First-principles data

GLLB-SC run on InAlPAs (R3m), +3% (0001) biaxial strain finished: calculated energy gap = 1.73 eV